compound, space group, case, theory, remark, energy of substitution [eV]
In4TeSe2S, Pm, "Pb substituting for In (site 4 of 8), 1 in 16", DFT (LDA), doubtful: it includes the strain energy of another functional's geometry, 1.23
IrBi3O7, "Cmcm, orthorhombic", "selenium substituting for bismuth (Se_Bi) (4-fold site), 1 in every 12 substituted", r²SCAN-L, doubtful: it includes the strain energy of another functional's geometry, 3.28